Simulation summary

TiTaSi4 (titanium tantalum silicide) in Amm2, (010) surface, 5.3 Å slab by r²SCAN → workfunction 4.68 eV
(11-20)-oriented CuNiSeTe surface in R3m, 3.7 Å slab by GGA-PBEsol → workfunction 4.67 eV